compound & symmetry & system & functional & remark & result & experimental value \\
\hline
Ti$_2$ZrHfO$_8$ & P$\bar{4}$m2, No. 115 & - & PBE & doubtful: the cell and its end members may not have kept one structure & mixing energy relative to HfZr$_3$O$_8$ and HfTi$_3$O$_8$ in the P$\bar{4}$m2 structure 27.02 meV atom⁻¹ & - \\
GaInO$_3$(0001) & R$\bar{3}$, No. 148 & slab thickness = 9.5 Å & MACE-MPA-0 (machine-learned potential) & - & surface energy γ 1.16 J m⁻² & - \\
Ca$_2$BaF$_6$(010) & Immm, No. 71 & slab thickness = 11.7 Å & HSE06@PBE & - & electron affinity 1.60 eV & - \\
NiPdGe(100) & P4/nmm, No. 129 & slab thickness = 9.1 Å & rev-vdW-DF2 & - & D(E) averaged from about 0.2 eV below to about 0.2 eV above E$_F$ 0.381 states/eV per atom & - \\
β-silicon nitride(0001) & P6$_3$/m, No. 176 & slab thickness = 7.3 Å & PBE+D3 & - & calculated direct gap E$_g$,dir 1.846 eV & bulk Si3N4 (c (cubic), Fd-3m): band gap 4.8 eV \\
NbSnS3Se & P3m1 & Cl substituting for S (site 1 of 3), 8.33% Cl & LDA & doubtful & D(E) averaged from about 0.4 eV below to about 0.4 eV above E$_F$ 0.367 states/eV per atom & - \\
ordered Sb$_2$Se$_{1.5}$Te$_{1.5}$ & P$\bar{1}$, No. 2 & $\mathrm{Se_{Te}}$[0] (6-fold site), vs. pure elements, 30 atoms/cell & SCAN & doubtful: it includes the strain energy of another functional's geometry & formation energy -0.30 eV & - \\
TiSnSiO6 & P1 & - & r2SCAN & - & formation energy -2.57 eV atom⁻¹ & - \\
Sc$_4$YN$_5$ & R$\bar{3}$m, No. 166 & $\mathrm{O_{N}}$ (site 1 of 3), sublattice concentration 1/15 & PBEsol & - & substitution energy E$_{sub}$ -3.25 eV & - \\
alpha-gallium oxide(0001) & R$\bar{3}$c, No. 167 & slab thickness = 9.0 Å & optB86b-vdW & - & electron affinity 4.24 eV & Ga2O3 (β): electron affinity 4 eV (bulk) \\
cubic strontium titanate & - & $\mathrm{Cr_{Ti}}$, sublattice concentration 1/8 & PBE & - & lattice constant a 3.930 angstrom; mean dopant-site bond length (CN = 6) 1.938 angstrom; relative change in mean atomic volume -0.878 % & - \\
ScBe$_5$ & P6/mmm, No. 191 & $\mathrm{N_{i}}$[0], supercell size: 36 atoms & LDA & - & D(E) averaged from about 0.4 eV below to about 0.4 eV above E$_F$ 0.245 states/eV per atom & - \\
molybdenum phosphide(10$\bar{1}$0) & P6$_3$/mmc, No. 194 & slab thickness = 11.1 Å & MACE-MPA-0 (machine-learned potential) & - & surface energy γ 1.64 J m⁻² & - \\
matlockite (PbFCl) & P4/nmm, No. 129 & (100) surface plane, slab thickness = 4.1 Å & HSE06 & - & VBM depth below vacuum 7.74 eV & - \\
GeSn$_2$Si$_3$N$_8$ & Pm, No. 6 & - & PBEsol & doubtful & formation energy -0.49 eV atom⁻¹ & - \\
Pt$_3$TaS$_8$ & - & sheet & PBEsol & - & workfunction 5.15 eV & - \\